Compound  Method  Remark  Electron barrier [eV]  Hole barrier [eV]
monolayer MoSSe (Se side down) on Mo(110)  r2SCAN+rVV10 with HSE06 band edges  this method failed a lab check: a barrier's change between two contacts, against spectra  0.867  1.081